{"compound": "underdense amorphous InGaZnO₄ of density 5.24 g/cm³", "system": "Zn atom (neighbours O at 1.96, 1.99, 2.03 and 2.05 Å; nearest metal In at 3.16 Å; 2.34 Å from the defect) at an O vacancy (charge +2; the missing O was bonded to 2 In and 2 Zn; nearest metals Zn at 2.3 Å, In at 2.5 Å, Zn at 3.1 Å, Ga at 3.3 Å and In at 3.3 Å)", "method": "HSE06 on r2SCAN geometries", "remark": "such values missed their lab check; a learned potential made the glass", "⁶⁷Zn quadrupole coupling constant (C_Q) [MHz]": 50.3, "ηQ": 0.04}